DFT results

rev-vdW-DF2 run on reaction Ir(CH2CHCHCH2)(Cp)* → Ir(Cp)* + CH2CHCHCH2* on Ir(211) finished: stretched Ir-C bond length in the TS geometry (bond breaking) = 2.67 Å, imaginary frequency of the transition state (magnitude, rigid slab) = 195 cm-1, net Bader charge of the adsorbate at the transition state = -0.20 e, zero-point vibrational energy correction to the forward reaction barrier = -0.05 eV